Calculated properties

Task: estimate the OFR2 result for Ta substituting for V in Ti2VFe (P4/mmm) (1 in 8) (remark: doubtful: it includes the strain energy of another functional's geometry).
Answer: substitution energy 0.0 eV

Q: What does DFT (PBEsol) give for a gallium atom occupying a tin lattice site (GaSn) (site 2 of 2) in CaPd₁₂Sn₃ (#123) (substitution level 1/6)?
A: The substitution energy is 0.3 eV.

Task: estimate the DFT (PBEsol) result for a copper atom occupying a nickel lattice site (CuNi) (12-fold site) in Ti₅Ni₇ (#164) (substitution level 1/21).
Answer: substitution energy 0.6 eV

Task: estimate the HSE06 hybrid DFT result for a lead atom occupying a gold lattice site (PbAu) in Au₃NbTe₄ (#215) (substitution level 1/12) (remark: doubtful: it includes the strain energy of another functional's geometry).
Answer: substitution energy 1.8 eV

Task: estimate the HSE06 hybrid DFT result for a sulfur atom occupying an oxygen lattice site (SO) (site 3 of 4) in K₂CdP₂O₇ (#15) (substitution level 1/14) (remark: doubtful: it includes the strain energy of another functional's geometry).
Answer: substitution energy 3.4 eV

Task: estimate the DFT-LDA result for a germanium atom occupying a nitrogen lattice site (GeN) (3-fold site) in HgCN₂ (#14) (substitution level 1/16) (remark: doubtful: it includes the strain energy of another functional's geometry).
Answer: substitution energy 1.4 eV

Q: What does PET-MAD-S 1.6 (machine-learned potential) give for Si substituting for Al in Al6Ge5 (R-3c) (1 in 24)?
A: The substitution energy is 0.7 eV.

Q: What does N12 give for an aluminum atom occupying a platinum lattice site (AlPt) (site 1 of 5) in NbPt₁₂Zn₃ (#123) (substitution level 1/24) (remark: doubtful: it includes the strain energy of another functional's geometry)?
A: The substitution energy is -0.3 eV.

Q: What does DFT (PBEsol) give for W substituting for Bi in Pd3Bi2S2 (I213) (1 in 8)?
A: The substitution energy is 3.6 eV.

Q: What does r2SCAN+SOC give for Zr substituting for Sc in Sc2TiB6 (P-31m) (1 in 12)?
A: The substitution energy is -0.4 eV.

Task: estimate the r2SCAN+rVV10 result for a tin atom occupying a nickel lattice site (SnNi) in NiTa₂O₆ (#136) (substitution level 1/4).
Answer: substitution energy 1.5 eV

Task: estimate the r2SCAN+SOC result for a calcium atom occupying a titanium lattice site (CaTi) in AlB2-type TiB₂ (substitution level 1/8).
Answer: substitution energy 4.2 eV

Q: What does rVV10 give for a bismuth atom occupying a tellurium lattice site (BiTe) in Ga₄TeSe₃ (#31) (substitution level 1/4) (remark: doubtful)?
A: The substitution energy is 1.3 eV.

Q: What does HSE06 hybrid DFT give for Ga substituting for In in chalcopyrite AgInSe2 (I-42d) (1 in 10)?
A: The substitution energy is -0.1 eV.

Task: estimate the BEEF-vdW result for a gallium atom occupying an aluminum lattice site (GaAl) in AgAlSSe (#24) (substitution level 1/8) (remark: doubtful: it includes the strain energy of another functional's geometry).
Answer: substitution energy 0.9 eV

Task: estimate the r2SCAN+SOC result for In substituting for Ag in Ba3Au3Ag2 (P21/m) (1 in 8) (remark: doubtful: it includes the strain energy of another functional's geometry).
Answer: substitution energy -0.2 eV

Q: What does DFT (PBEsol) give for a chlorine atom occupying an oxygen lattice site (ClO) (site 1 of 6) in 9M-BaIrO₃ (substitution level 1/18)?
A: The substitution energy is 1.7 eV.

Q: What does MS1 give for Sb substituting for Sn (site 1 of 2) in Zr2TiSn2Se10 (P3m1) (1 in 6) (remark: doubtful: it includes the strain energy of another functional's geometry)?
A: The substitution energy is 0.8 eV.

Task: estimate the PET-MAD-S 1.6 (machine-learned potential) result for an antimony atom occupying a tellurium lattice site (SbTe) in Hf₄S₇Te (#6) (substitution level 1/4) (remark: doubtful: it includes the strain energy of another functional's geometry).
Answer: substitution energy 1.6 eV

Q: What does optB88-vdW give for a bismuth atom occupying a vanadium lattice site (Bi(V)) in A15 V₃Pt (#223) (substitution level 1/24) (remark: doubtful: it includes the strain energy of another functional's geometry)?
A: The substitution energy is 2.4 eV.

Task: estimate the HSE06 hybrid DFT result for a sodium atom occupying a barium lattice site (NaBa) (12-fold site) in Ba₃SrNb₂O₉ (#164) (substitution level 1/9) (remark: doubtful: the cell's symmetry or starting geometry may have kept it from a lower structure).
Answer: substitution energy 5.9 eV

Q: What does r2SCAN meta-GGA give for an oxygen atom occupying a carbon lattice site (OC) (next to 4 Hf and 2 Zr) in HfZr₂C₃ (#139) (substitution level 1/15) (remark: doubtful)?
A: The substitution energy is -4.3 eV.

Task: estimate the SevenNet-l3i5 (machine-learned potential) result for a tin atom occupying an iron lattice site (SnFe) in L10 NiFe (substitution level 1/16).
Answer: substitution energy 0.3 eV

Q: What does r2SCAN+rVV10 give for a tin atom occupying an indium lattice site (SnIn) in InGa₅S₆ (#156) (substitution level 1/4)?
A: The substitution energy is 1.7 eV.

Q: What does MACE-MPA-0+D3(BJ) (machine-learned potential) give for an arsenic atom occupying a phosphorus lattice site (AsP) in Cd₃PCl₃ (#6) (substitution level 1/4)?
A: The substitution energy is 0.1 eV.

Task: estimate the r2SCAN+rVV10 result for an aluminum atom occupying a germanium lattice site (AlGe) in Sr₂Cu₃Ga₄Ge (#115) (substitution level 1/4).
Answer: substitution energy -0.2 eV

Task: estimate the BLYP result for Se substituting for Te in LaBiTe (P4/nmm) (1 in 8) (remark: doubtful: it includes the strain energy of another functional's geometry).
Answer: substitution energy -0.5 eV

Q: What does r2SCAN meta-GGA give for a platinum atom occupying a palladium lattice site (PtPd) in CaPdSi (#14) (substitution level 1/8)?
A: The substitution energy is -0.7 eV.

Task: estimate the DFT (PBEsol) result for a cadmium atom occupying a copper lattice site (CdCu) (next to 4 Au, 4 Cu and 4 Zn) in Au₂Cu₃Zn₃ (#47) (substitution level 1/12).
Answer: substitution energy 0.3 eV

Q: What does PET-MAD-S 1.6 (machine-learned potential) give for a tin atom occupying an aluminum lattice site (SnAl) in PtZn₂Al (#194) (substitution level 1/8)?
A: The substitution energy is 1.4 eV.

Q: What does DFT (PBEsol) give for a bismuth atom occupying a tin lattice site (BiSn) in Ba₅Al₅Sn (#187) (substitution level 1/4)?
A: The substitution energy is -0.7 eV.

Q: What does r2SCAN+SOC give for Sn substituting for Nb in a sheet of PdNb2Te6 (1 in 6) (remark: doubtful: it includes the strain energy of another functional's geometry)?
A: The substitution energy is 2.5 eV.